Calculations on the (001) surface of Mn13Ge2I24 (P-1) with r2SCAN+U+rVV10 yield an ionisation energy of 5.39 eV. With r2SCAN+rVV10, we obtain for the (112) surface of BaHgSe2 (I4/mcm) an ionisation energy of 5.35 eV. Calculations on a (11-20)-oriented wurtzite boron nitride surface with r2SCAN yield an ionisation energy of 6.95 eV. With r2SCAN+rVV10, we obtain for the (110) surface of NaSbSe2 (C2/c) an ionisation energy of 4.26 eV. With r2SCAN+rVV10, we obtain for the (0001) surface plane of rhombohedral lithium protactinium oxide (LiPaO3) (R-3) an ionisation energy of 6.47 eV. With r2SCAN+rVV10, we obtain for the (010) surface plane of monoclinic magnesium indium tin nitride (MgIn2SnN4) (Pc) an ionisation energy of 5.08 eV. Calculations on a (110)-oriented pyrochlore cadmium pyrotantalate surface with r2SCAN+U yield an ionisation energy of 6.17 eV. With r2SCAN, we obtain for the (010) surface of π-SmBO3 (C2/c) (remark: 4f levels left out) an ionisation energy of 6.19 eV. With r2SCAN+U, we obtain for the (0001) surface of Ba10Ni5Ta4O30 (R-3m) (no spin) an ionisation energy of 4.50 eV. With r2SCAN+rVV10, we obtain for the (001) surface of KLa3SnTe3 (P21/m) an ionisation energy of 1.53 eV. With r2SCAN, we obtain for the (11-20) surface plane of rhombohedral calcium magnesium zirconium oxide (Ca3MgZrO6) (R-3c) an ionisation energy of 4.30 eV. Calculations on a (10-1)-oriented monoclinic WYYbLiO6 surface (P21) with r2SCAN yield an ionisation energy of 2.61 eV. Calculations on a (001)-oriented orthorhombic lithium iodate surface (Pnma) with r2SCAN yield an ionisation energy of 7.82 eV. With r2SCAN+rVV10, we obtain for a (0001)-oriented rhombohedral InGeTe surface (R-3m) an ionisation energy of 5.35 eV. With r2SCAN, we obtain for the (102) surface plane of tetragonal magnesium beryllium selenide (MgBeSe2) (I-42d) an ionisation energy of 6.33 eV. With r2SCAN+U+rVV10, we obtain for a (100)-oriented orthorhombic MoB2O6 surface (Pbcm) an ionisation energy of 8.21 eV. With r2SCAN, we obtain for a (011)-oriented monoclinic HoNaP4O12 surface (P21/c) (remark: 4f levels left out) an ionisation energy of 8.72 eV. Calculations on a (102)-oriented tetragonal AgSrSF surface (P4/nmm) with r2SCAN+rVV10 yield an ionisation energy of 4.23 eV. Calculations on a (010)-oriented beta-zinc molybdenum oxide surface with r2SCAN yield an ionisation energy of 7.42 eV. Calculations on a (0001)-oriented hexagonal Na-Mg-Sn compound Na2MgSn surface (P63/mmc) with r2SCAN yield an ionisation energy of 2.25 eV. Calculations on the (0001) surface of ZnB2O4 (R-3) with r2SCAN yield an ionisation energy of 6.53 eV. Calculations on the (0001) surface plane of rhombohedral yttrium indium telluride (YInTe2) (R-3m) with r2SCAN yield an ionisation energy of 3.92 eV. Calculations on a (01-15)-oriented rhombohedral ScNa2SbSe4 surface (R-3m) with r2SCAN+rVV10 yield an ionisation energy of 4.58 eV. Calculations on a (001)-oriented tetragonal yttrium oxytelluride surface (I4/mmm) with r2SCAN yield an ionisation energy of 6.16 eV.